Calculated properties

DFT (PBEsol) gives the (010) surface plane of NiCoSi₂ in Pmc2₁ (23.0 Å thick film) a work function φ of 4.25 eV.
DFT (PBEsol) gives a (010)-oriented film of ordered PtGe₀.₅Si₀.₅ (~12 Å thick, indexed on the ordered crystal's axes, outermost Ge replaced by Sn) a work function φ of 4.52 eV.
rev-vdW-DF2 predicts that a (110) film of Cs2WCl6 (about 7 Å thick, with F for the outermost Cl) has a work function φ of 3.50 eV.
DFT (PBE) predicts that the (001) surface plane of Cu₃Ni₂ in C2/m (12.0 Å thick film) has a work function φ of 4.53 eV.